DFT results

[AM05] α-Ti, +0.5% uniaxial strain along [11-20]: density of electronic states g(E) within roughly 0.2 eV on either side of the Fermi level = 1.141 states/eV per atom, ⟨v_F⟩ = 2.669 10⁵ m/s, energy difference ΔE with respect to the unstrained lattice = 0.099 meV per atom, longitudinal stress in uniaxial tension (+) or compression (−) = 0.675 GPa
[PBEsol] Ti2HfSn in Cmcm: density of electronic states g(E) within roughly 0.2 eV on either side of the Fermi level = 0.748 states/eV per atom, polycrystalline shear modulus in the Voigt-Reuss-Hill approximation = 62.64 GPa, isotropic Young's modulus in the Voigt–Reuss–Hill (VRH) scheme = 160.4 GPa, Poisson's ratio (Voigt–Reuss–Hill average) = 0.281, polycrystalline P-wave velocity = 4.831 km/s, S-wave velocity of the polycrystalline material = 2.668 km/s
[LDA] La2Co2PbSi in P4mm, on the lattice of La2Co2GeSi: density of electronic states g(E) within roughly 0.2 eV on either side of the Fermi level = 0.724 states/eV per atom, near-E_F spin polarization = 21.74 %, max. atomic spin moment m_s = 0.339 μB
[WC] C15b ZrCu5: density of electronic states g(E) within roughly 0.2 eV on either side of the Fermi level = 0.556 states/eV per atom
[TM] In2Ga3P2Sb3 in R3m, on the lattice of In2Ga3P2As3: density of electronic states g(E) within roughly 0.2 eV on either side of the Fermi level = 0.084 states/eV per atom
[optB88-vdW] ScAgSn in P-6m2, on the lattice of ScAgGa: density of electronic states g(E) within roughly 0.2 eV on either side of the Fermi level = 0.556 states/eV per atom, ⟨v_F⟩ = 4.656 10⁵ m/s
[r2SCAN+rVV10] Y2LiSi2 in P4/mbm, on the lattice of Y2IrSi2 (remark: doubtful): density of electronic states g(E) within roughly 0.2 eV on either side of the Fermi level = 0.454 states/eV per atom
[PBEsol] Ta3MnRh4 in I4/mmm: density of electronic states g(E) within roughly 0.2 eV on either side of the Fermi level = 0.800 states/eV per atom, near-E_F spin polarization = -11.99 %, polycrystalline shear modulus in the Voigt-Reuss-Hill approximation = 101.2 GPa, isotropic Young's modulus in the Voigt–Reuss–Hill (VRH) scheme = 266.3 GPa, second-order elastic constant C11 = 377.4 GPa, second-order elastic constant C12 = 111.6 GPa
[v2-sregTM] TaW2Mo5 in I4/mmm: density of electronic states g(E) within roughly 0.2 eV on either side of the Fermi level = 0.527 states/eV per atom
[r2SCAN+D3(BJ)] PtTa2S4Se2 in C2/m: density of electronic states g(E) within roughly 0.2 eV on either side of the Fermi level = 0.154 states/eV per atom
[PBEsol] MgScAuCu in F-43m, on the lattice of MgScIrCu: density of electronic states g(E) within roughly 0.2 eV on either side of the Fermi level = 0.521 states/eV per atom, ⟨v_F⟩ = 6.130 10⁵ m/s, free-carrier plasma energy averaged over all directions = 5.899 eV, (ρλ)_avg over directions = 9.285 10⁻¹⁶ Ω m²
[PBEsol] Sr4CoAu in P4/mmm: density of electronic states g(E) within roughly 0.2 eV on either side of the Fermi level = 0.649 states/eV per atom, polycrystalline shear modulus in the Voigt-Reuss-Hill approximation = 8.34 GPa, isotropic Young's modulus in the Voigt–Reuss–Hill (VRH) scheme = 22.71 GPa, second-order elastic constant C11 = 40.69 GPa, second-order elastic constant C12 = 32.05 GPa, second-order elastic constant C13 = 8.74 GPa